YAlC (space group Cmcm, #63) / r2SCAN / smallest principal plasma frequency: 2.32 eV / largest principal plasma frequency: 3.35 eV / root-mean-square band velocity at EF: 6.29 10⁵ m/s / ρλ figure of merit: 42.4 10⁻¹⁶ Ω m² / resistivity times electron mean free path along the axis where the product is smallest: 30.3 10⁻¹⁶ Ω m² / resistivity times electron mean free path along the axis where the product is largest: 55.5 10⁻¹⁶ Ω m²
Ba₂YCu₃O₇ (space group Pmmm, #47) / PBEsol / smallest principal plasma frequency: 0.86 eV / largest principal plasma frequency: 4.37 eV / root-mean-square band velocity at EF: 4.23 10⁵ m/s / ρλ figure of merit: 23.1 10⁻¹⁶ Ω m² / resistivity times electron mean free path along the axis where the product is smallest: 13.0 10⁻¹⁶ Ω m² / resistivity times electron mean free path along the axis where the product is largest: 179.5 10⁻¹⁶ Ω m²
ScNi (space group Cmcm, #63) / r2SCAN / smallest principal plasma frequency: 3.21 eV / largest principal plasma frequency: 5.76 eV / root-mean-square band velocity at EF: 4.40 10⁵ m/s / ρλ figure of merit: 10.1 10⁻¹⁶ Ω m² / resistivity times electron mean free path along the axis where the product is smallest: 7.3 10⁻¹⁶ Ω m² / resistivity times electron mean free path along the axis where the product is largest: 22.4 10⁻¹⁶ Ω m²
ThPdGa₂ (space group Cmcm, #63) / r2SCAN / smallest principal plasma frequency: 2.98 eV / largest principal plasma frequency: 3.19 eV / root-mean-square band velocity at EF: 5.40 10⁵ m/s / ρλ figure of merit: 29.5 10⁻¹⁶ Ω m² / resistivity times electron mean free path along the axis where the product is smallest: 28.3 10⁻¹⁶ Ω m² / resistivity times electron mean free path along the axis where the product is largest: 31.3 10⁻¹⁶ Ω m²
Li₃Ba₄Ge₃As₂ (space group Pmm2, #25) / PBEsol / smallest principal plasma frequency: 0.39 eV / largest principal plasma frequency: 1.88 eV / root-mean-square band velocity at EF: 2.66 10⁵ m/s / ρλ figure of merit: 68.6 10⁻¹⁶ Ω m² / resistivity times electron mean free path along the axis where the product is smallest: 47.2 10⁻¹⁶ Ω m² / resistivity times electron mean free path along the axis where the product is largest: 405.7 10⁻¹⁶ Ω m²
ThPd2 (space group Cmcm) / r2SCAN / smallest principal plasma frequency: 3.09 eV / largest principal plasma frequency: 4.83 eV / root-mean-square band velocity at EF: 4.88 10⁵ m/s / ρλ figure of merit: 14.9 10⁻¹⁶ Ω m² / resistivity times electron mean free path along the axis where the product is smallest: 11.5 10⁻¹⁶ Ω m² / resistivity times electron mean free path along the axis where the product is largest: 27.3 10⁻¹⁶ Ω m²
CaPdAl (space group Cmcm, #63) / r2SCAN / smallest principal plasma frequency: 3.05 eV / largest principal plasma frequency: 6.81 eV / root-mean-square band velocity at EF: 7.05 10⁵ m/s / ρλ figure of merit: 14.3 10⁻¹⁶ Ω m² / resistivity times electron mean free path along the axis where the product is smallest: 9.0 10⁻¹⁶ Ω m² / resistivity times electron mean free path along the axis where the product is largest: 31.6 10⁻¹⁶ Ω m²
Ag₁₆O₅ (space group P4̄2m, #111) / r2SCAN / smallest principal plasma frequency: 0.08 eV / largest principal plasma frequency: 2.27 eV / root-mean-square band velocity at EF: 6.48 10⁵ m/s / ρλ figure of merit: 104.9 10⁻¹⁶ Ω m² / resistivity times electron mean free path along the axis where the product is smallest: 70.0 10⁻¹⁶ Ω m² / transport spin polarisation Pt (negative for minority spin): 0.0 %
YNi₂Si₂ (space group I4/mmm, #139) / r2SCAN / smallest principal plasma frequency: 4.62 eV / largest principal plasma frequency: 5.86 eV / root-mean-square band velocity at EF: 4.88 10⁵ m/s / ρλ figure of merit: 10.4 10⁻¹⁶ Ω m² / resistivity times electron mean free path along the axis where the product is smallest: 8.5 10⁻¹⁶ Ω m² / resistivity times electron mean free path along the axis where the product is largest: 11.7 10⁻¹⁶ Ω m²
Y₃InC (space group Pm3̄m, #221) / r2SCAN / smallest principal plasma frequency: 0.72 eV / largest principal plasma frequency: 0.72 eV / root-mean-square band velocity at EF: 2.73 10⁵ m/s / ρλ figure of merit: 272.5 10⁻¹⁶ Ω m² / resistivity times electron mean free path along the axis where the product is smallest: 272.5 10⁻¹⁶ Ω m² / resistivity times electron mean free path along the axis where the product is largest: 272.5 10⁻¹⁶ Ω m²
CrB-type VB / r2SCAN / smallest principal plasma frequency: 3.51 eV / largest principal plasma frequency: 4.44 eV / root-mean-square band velocity at EF: 4.52 10⁵ m/s / ρλ figure of merit: 13.5 10⁻¹⁶ Ω m² / resistivity times electron mean free path along the axis where the product is smallest: 11.9 10⁻¹⁶ Ω m² / resistivity times electron mean free path along the axis where the product is largest: 17.9 10⁻¹⁶ Ω m²
Th3In5 (space group Cmcm) / PBE / smallest principal plasma frequency: 2.35 eV / largest principal plasma frequency: 2.54 eV / root-mean-square band velocity at EF: 3.35 10⁵ m/s / ρλ figure of merit: 29.8 10⁻¹⁶ Ω m² / resistivity times electron mean free path along the axis where the product is smallest: 27.0 10⁻¹⁶ Ω m² / resistivity times electron mean free path along the axis where the product is largest: 32.3 10⁻¹⁶ Ω m²
NbCoP (space group Pnma) / PBEsol / smallest principal plasma frequency: 2.43 eV / largest principal plasma frequency: 2.69 eV / root-mean-square band velocity at EF: 2.06 10⁵ m/s / ρλ figure of merit: 16.7 10⁻¹⁶ Ω m² / resistivity times electron mean free path along the axis where the product is smallest: 15.1 10⁻¹⁶ Ω m² / resistivity times electron mean free path along the axis where the product is largest: 19.2 10⁻¹⁶ Ω m²
delta-TaN (space group Fm-3m) / r2SCAN / smallest principal plasma frequency: 10.51 eV / largest principal plasma frequency: 10.51 eV / root-mean-square band velocity at EF: 11.00 10⁵ m/s / ρλ figure of merit: 5.1 10⁻¹⁶ Ω m² / resistivity times electron mean free path along the axis where the product is smallest: 5.1 10⁻¹⁶ Ω m² / resistivity times electron mean free path along the axis where the product is largest: 5.1 10⁻¹⁶ Ω m²
Th₃Cd₂C (space group P4₁32, #213) / PBEsol / smallest principal plasma frequency: 1.60 eV / largest principal plasma frequency: 1.60 eV / root-mean-square band velocity at EF: 1.81 10⁵ m/s / ρλ figure of merit: 38.2 10⁻¹⁶ Ω m² / resistivity times electron mean free path along the axis where the product is smallest: 38.2 10⁻¹⁶ Ω m² / resistivity times electron mean free path along the axis where the product is largest: 38.2 10⁻¹⁶ Ω m²
Ba₄HgSn₆ (space group P6̄m2, #187) / r2SCAN+rVV10 / smallest principal plasma frequency: 0.87 eV / plasma frequency along the direction where it is highest: 2.58 eV / root-mean-square band velocity at EF: 3.22 10⁵ m/s / ρλ figure of merit: 62.6 10⁻¹⁶ Ω m² / resistivity times electron mean free path along the axis where the product is smallest: 27.0 10⁻¹⁶ Ω m² / resistivity times electron mean free path along the axis where the product is largest: 184.0 10⁻¹⁶ Ω m²